| Compound | Case | Theory | Remark | Result |
|---|---|---|---|---|
| amorphous oxide of Ga and Zn in the atomic ratio 2:1 | O atom (neighbours Ga at 1.84 Å (which has 3 O), Zn at 1.86 Å (3 O), Zn at 1.93 Å (4 O); 2.34 Å from the defect) at an O vacancy (charge 0; the missing O was bonded to 2 Ga and 1 Zn; nearest metals Ga at 1.5 Å, Ga at 1.6 Å, Zn at 2.4 Å, Zn at 3.1 Å and Ga at 3.2 Å) | r²SCAN | not checked against measurements; a learned potential made the glass; with the core hole its sign may differ | initial-state O 1s binding-energy shift (relative to its element's mean in the defect-free film) -0.32 eV; initial-state O 1s binding-energy shift (relative to the same atom without the defect) 0.49 eV |
| amorphous oxide of In and Zn in the atomic ratio 2:1 | O atom (bonded to 4 In; 2.95 Å from the defect) at an O vacancy with one H 3.1 Å away (charge -1; as H on metal; the missing O was bonded to 3 In; the metals nearest to the vacant site are In at 1.5 Å, In at 2.1 Å, In at 2.4 Å, Zn at 2.4 Å and In at 3.6 Å) | r²SCAN | not checked against measurements; a learned potential made the glass; it may ionize in a larger cell; metals trap two of the electrons, and in HSE06 such forms are almost never as stable as charge +1; includes a lasting rearrangement of the glass; without the cell's charged background, about 0.2 eV higher per unit of positive charge; with the core hole its sign may differ | initial-state O 1s binding-energy shift (relative to its element's mean in the defect-free film) 0.04 eV; initial-state O 1s binding-energy shift (relative to the same atom without the defect) -0.01 eV |
| amorphous In-Ga oxide (In:Ga = 1:5) | O atom (bonded to 3 Ga; 2.84 Å from the defect) at an O vacancy (charge +2; the missing O was bonded to 3 Ga; nearest metals Ga at 2.1 Å, Ga at 2.4 Å, Ga at 3.0 Å, Ga at 3.1 Å and Ga at 3.6 Å) | r²SCAN | not checked against measurements; a learned potential made the glass; includes a lasting rearrangement of the glass; without the cell's charged background, about 0.2 eV higher per unit of positive charge; with the core hole its sign may differ | initial-state O 1s binding-energy shift (relative to its element's mean in the defect-free film) 0.36 eV; initial-state O 1s binding-energy shift (relative to the same atom without the defect) 0.03 eV |
| amorphous oxide with a metal composition of In:Ga:Zn = 1:3:2 | O atom (bonded to 2 In and 2 Ga; 3.33 Å from the defect) at an O vacancy (charge +2; the missing O was bonded to 1 In and 2 Ga; nearest metals In at 2.2 Å, Ga at 2.4 Å, Ga at 2.8 Å, Ga at 2.9 Å and Zn at 3.0 Å) | r²SCAN | not checked against measurements; a learned potential made the glass; without the cell's charged background, about 0.2 eV higher per unit of positive charge; with the core hole its sign may differ | initial-state O 1s binding-energy shift (relative to its element's mean in the defect-free film) 0.59 eV; initial-state O 1s binding-energy shift (relative to the same atom without the defect) 0.38 eV |
| amorphous In-Ga-Zn oxide (In:Ga:Zn = 1:3:6) | O atom (neighbours Ga at 1.82 Å (which has 4 O), Ga at 1.84 Å (4 O), Zn at 1.97 Å (4 O)), defect-free, quenched sample 6 | r²SCAN | not checked against measurements; a learned potential made the glass | initial-state O 1s binding-energy shift (relative to its element's mean in the defect-free film) 0.43 eV |
| amorphous oxide with a metal composition of In:Ga:Zn = 3:2:1 | O atom (bonded to 3 Ga; 3.34 Å from the defect) at an O vacancy holding two H (charge +2; as one H on metal and a hydroxyl; the missing O was bonded to 2 In and 1 Ga; nearest metals In at 2.0 Å, In at 2.1 Å, Ga at 2.8 Å, Ga at 3.0 Å and Ga at 3.4 Å) | r²SCAN | not checked against measurements; a learned potential made the glass; without the cell's charged background, about 0.2 eV higher per unit of positive charge; with the core hole its sign may differ | initial-state O 1s binding-energy shift (relative to its element's mean in the defect-free film) 0.06 eV; initial-state O 1s binding-energy shift (relative to the same atom without the defect) -0.27 eV |
| amorphous oxide with a metal composition of In:Ga:Zn = 1:1:2 | O atom (bonded to 1 In, 1 Ga and 2 Zn; 2.94 Å from the defect) at an O vacancy (charge +2; the missing O was bonded to 4 Zn; nearest metals Zn at 1.9 Å, Zn at 2.2 Å, Zn at 2.4 Å, Zn at 2.7 Å and Zn at 2.9 Å) | r²SCAN | not checked against measurements; a learned potential made the glass; without the cell's charged background, about 0.2 eV higher per unit of positive charge; with the core hole its sign may differ | initial-state O 1s binding-energy shift (relative to its element's mean in the defect-free film) 0.16 eV; initial-state O 1s binding-energy shift (relative to the same atom without the defect) -0.16 eV |
| amorphous oxide with a metal composition of In:Ga:Zn = 5:1:6 | O atom (neighbours Zn at 2.01 Å (which has 4 O), In at 2.09 Å (4 O), In at 2.24 Å (5 O), In at 2.28 Å (6 O); 2.61 Å from the defect) at an O vacancy (charge 0; the missing O was bonded to 3 In and 1 Zn; nearest metals Zn at 1.6 Å, In at 2.1 Å, In at 2.3 Å, In at 2.8 Å and In at 2.9 Å) | r²SCAN | not checked against measurements; a learned potential made the glass; with the core hole its sign may differ | initial-state O 1s binding-energy shift (relative to its element's mean in the defect-free film) 0.65 eV; initial-state O 1s binding-energy shift (relative to the same atom without the defect) 0.40 eV |